orthorhombic Si2GeO6 (space group C222); SCAN; theoretical Eg^dir: 5.311 eV
trigonal Au2In2Sb (space group P3m1), pressurized to 2 GPa; DFT-PBEsol; atomic volume: 23.2 Å3/atom
orthorhombic BeCd3SeTe3 (space group Amm2); WC; directionally averaged hole effective mass (harmonic mean): 0.192 m_e
rhombohedral SrCu3 (space group R-3m); DFT-HSE06; DOS within ~0.2 eV of EF: 0.312 states/eV per atom; mean magnitude of the group velocity on the Fermi surface: 7.857 10⁵ m/s
monoclinic C12F8N4S2 (space group C2/m), pressurized to 1.5 GPa; PBE0; theoretical Eg: 1.50 eV
tetragonal Zr2CrAg (space group P4/mmm), under biaxial strain of -1% in the (001) plane; PBEsol+DMFT; maximum dynamically screened moment of a d shell in the paramagnetic state: 0.570 Bohr magnetons; largest instantaneous d-shell magnetic moment: 2.016 Bohr magnetons; quasi-particle mass in units of the bare band mass: 1.252
triclinic NaSbTe2 (space group P1), P1-type order, 58% pairs of dissimilar atoms; DFT (LDA) (remark: doubtful: it includes the strain energy of another functional's geometry); relative energy E_rel (reference: C2/c ordering): -5.265 meV/atom
cubic ScNi4Zn (space group F-43m); DFT-HSE06 (remark: doubtful: it includes the strain energy of another functional's geometry); formation energy per atom: -0.35 eV per atom
cubic Mg3Cu3Bi4 (space group P-43m); DFT-r2SCAN (remark: doubtful); DOS within ~0.2 eV of EF: 0.374 states/eV per atom
K2Au2TiTe4 (space group C222); DFT-HSE06; threshold energy for strong absorption (10 per micrometer): 1.877 eV; 589 nm reflectivity: 36.11 %; refractive index n (λ = 589 nm): 3.714; 589 nm extinction coefficient: 1.016; refractive index n (λ = 193 nm): 2.000; 193 nm extinction coefficient: 1.422
trigonal HfZr2Se6 (space group P-31c); r²SCAN+D3(BJ); directionally averaged hole effective mass (harmonic mean): 0.539 m_e
tetragonal vanadium monoxide (VO) (space group P4/nmm); DFT-r2SCAN; formation energy per atom: -1.87 eV per atom [experiment: VO (Fm-3m): formation enthalpy -431 kJ/mol (298 K)]
LaTaN2O (space group P3221); DFT-HSE06; formation energy per atom: -2.12 eV per atom
trigonal PbSn2S3 (space group P-3m1); DFT-PBEsol; atomic volume: 24.2 Å3/atom
cubic IrMn7 (space group Fm-3m); OFR2 (remark: doubtful); DOS within ~0.2 eV of EF: 1.180 states/eV per atom; spin polarization P close to the Fermi level: 5.42 %; maximum spin magnetic moment on a single atom: 2.615 Bohr magnetons
tetragonal Hf2VGe2 (space group P4/mbm); DFT-r2SCAN; atomic volume: 17.2 Å3/atom
tetragonal Ta2MnPd9 (space group I4/mmm), uniaxial [100] strain of +2.4%, laterally clamped; DFT-HSE06 (remark: not the ground state); net magnetic moment μ: 0.43 μ_B/atom
hexagonal TiBi (space group P6_3/mmc), initially NiAs-type; DFT-PBEsol; atomic volume: 23.1 Å3/atom
orthorhombic Co2PtAl4 (space group Imm2); SevenNet-l3i5 (machine-learned potential) (remark: without LO-TO splitting); ω_max(Γ): 399 1/cm
VMn2Ge (space group P4/mmm), +1.2% biaxial strain in the (100) plane; DFT-PBEsol; DOS within ~0.2 eV of EF: 0.737 states/eV per atom; mean magnitude of the group velocity on the Fermi surface: 2.266 10⁵ m/s; spin polarization P close to the Fermi level: -76.29 %; maximum spin magnetic moment on a single atom: 0.718 Bohr magnetons; strain energy per atom: 4.096 meV/atom; average in-plane normal stress (+ tensile, − compressive): 4.688 GPa
monoclinic ordered ZrSi1.25Ge0.75 (space group Cm); revTPSS; DOS within ~0.4 eV of EF: 0.305 states/eV per atom
monoclinic BaCu2InSe3S (space group Cm), ε_[010] = -3%, uniaxial; vdW-DF-C09; DOS within ~0.2 eV of EF: 0.409 states/eV per atom
tetragonal Mn2IrRh2PtAl2 (space group P-4m2), P-4m2-type order, 67% pairs of dissimilar atoms; HSEsol (remark: doubtful: it includes the strain energy of another functional's geometry); relative energy taking the P-4m2 atomic ordering with 100% unlike-species pairs as zero: 9.436 meV/atom
monoclinic lithium ruthenate (Li2RuO3) (space group C2/c), C2-type order, 56% pairs of dissimilar atoms; DFT-HSE06; maximum spin magnetic moment on a single atom: 1.574 Bohr magnetons
TiAs4 (space group Cmmm); r²SCAN+D3(BJ); incompressibility: 88 GPa
monoclinic ordered Mg0.5Zn0.25Hg0.25Se (space group Cm), ε_[100] = +2%, uniaxial; BEEF-vdW; atomic volume: 27.7 Å3/atom
tetragonal Cs2MnCl5Br (space group I4mm), magnetic configuration: parallel; DFT-HSE06; maximum spin magnetic moment on a single atom: 3.289 Bohr magnetons
tetragonal KCdCl2Br (space group P4/mmm); evGW@r²SCAN; theoretical Eg: 4.32 eV
trigonal MoSn2S2Se4 (space group P3m1), pressurized to 3 GPa; rev-vdW-DF2; 589 nm reflectivity: 41.96 %; refractive index n (λ = 589 nm): 4.122; 589 nm extinction coefficient: 1.474; refractive index n (λ = 193 nm): 1.589; 193 nm extinction coefficient: 2.397
orthorhombic Zr2Rh4NiPd (space group Cmmm); PET-OMat-S (machine-learned potential); atomic volume: 15.2 Å3/atom
orthorhombic Mo2Co5Ni (space group Amm2); HSE03; theoretical Eg: 0.00 eV
tetragonal Zr2NbSi2 (space group P4/mbm), uniaxial [110] strain of -3.6%, laterally clamped; DFT-r2SCAN; average nearest-neighbor distance ⟨dNN⟩: 2.551 angstrom; shortest bond length from Zr to its first coordination sphere: 2.650 angstrom; distance from zirconium to the furthest atom in its first coordination sphere: 2.799 angstrom